Computed values

We ran PBEsol on the (001) surface of AgNO3 (P21212) (15.3 Å film) and found that its EA is 4.44 eV.

We ran PBEsol on a (100)-oriented surface of orthorhombic MgCd₂O₃ (Cmc2₁) (15.8 Å thick) and found that its EA is 5.04 eV.

We ran r2SCAN+rVV10 on a (010)-oriented surface of orthorhombic ordered Mg₀.₅Zn₀.₅Se (Pna2₁) (8.2 Å thick) and found that its EA is 3.30 eV.

When a free-standing 2D crystal of rhombohedral TaSe₂H (R3m) (thickness 1 layer) is calculated with mBEEF, the EA is 3.83 eV.

When a (10-10)-oriented surface of alpha-UO₃ (P-3m1) (9.8 Å thick) is calculated with PBEsol+U, the EA is 5.33 eV.

When a (110)-cut slab of Ca₃SnSe₄ (~12 Å thick ({100} of the parent cubic lattice)) is calculated with r2SCAN, the EA is 2.46 eV.

We ran LDA on a (100)-oriented surface of tetragonal KAuTe₂ (P4/mbm) (16.1 Å thick) and found that its EA is 4.49 eV.

When a (100)-oriented surface of tetragonal KHI₂ (I4/mcm) (11.8 Å thick) is calculated with HSE06, the EA is 1.82 eV.

We ran TASK on a (11-20)-oriented surface of trigonal PbSn₂S₃ (P-3m1) (8.2 Å thick) and found that its EA is 2.75 eV.

We ran r2SCAN+D3(BJ) on a free-standing 2D crystal of rhombohedral Li₂HfCl₆ (R-3) (3 ML) and found that its EA is 3.78 eV.

When a free-standing 2D crystal of trigonal ordered In₀.₅Ga₀.₅Se₀.₅Te₀.₅ (P3m1) (thickness 1 layer) is calculated with HSE06+D3 (remark: doubtful), the EA is 4.54 eV.

When a (100)-oriented surface of monoclinic Li₅CuO₄ (C2/m) (4.5 Å thick) is calculated with TM, the EA is 4.41 eV.

When a (100)-oriented surface of orthorhombic SrAu₂SnS₄ (I222) (16.2 Å thick) is calculated with HSE03, the EA is 4.24 eV.

When a free-standing 2D crystal of Hf₂Pt₃S₇Se₃ is calculated with HSE06 (remark: doubtful), the EA is 4.47 eV.

When the (100) surface of ferruccite (NaBF4) (Cmcm) (3.4 Å film) is calculated with HSE06@PBE, the EA is 1.28 eV.

When neutral V_Se in a sheet of ordered W₀.₅Mo₀.₅S₁.₅Se₀.₅ (supercell size: 36 atoms) is calculated with mTASK (remark: doubtful), the EA is 4.41 eV.

We ran vdW-DF3-opt1 on Cl substituting for Br (next to 3 Na and 3 Sn) in a sheet of NaSnBr3 (1 in 12) and found that its EA is 4.19 eV.

When a free-standing 2D crystal of rhombohedral LaH₂Cl (R-3m) (thickness 1 layer) is calculated with r2SCAN+D3(BJ), the EA is 3.84 eV.

When a (110)-oriented surface of tetragonal FeAlO₄ (I4₁md) (8.7 Å thick) is calculated with HSEsol (remark: not the ground state), the EA is 7.34 eV.

We ran mBEEF on a (11-20)-oriented surface of rhombohedral KScSe₂ (R3m) (13.8 Å thick) and found that its EA is 2.71 eV.

When a free-standing 2D crystal of monoclinic SbS₂ (C2/m) (2 ML) is calculated with r2SCAN+D4, the EA is 3.49 eV.

When the (100) surface of PbSn4S5 (I4) (18.3 Å film) is calculated with HSE06, the EA is 3.24 eV.

When a (10-10)-oriented surface of hexagonal MnSe (P6₃mc) (10.8 Å thick) is calculated with HSE06 (remark: not the ground state), the EA is 3.44 eV.

We ran rev-vdW-DF2 on a sheet of Mg2VBr6 (C2/m) (2 layers) and found that its EA is 3.55 eV.